Simulation summary

ZrNb10N (P4/nmm) by r2SCAN meta-GGA -> cell volume per atom 17 Å3/atom
V2Ga4O11 (P213) by HSE06 hybrid DFT -> calculated minimum direct energy gap 4.28 eV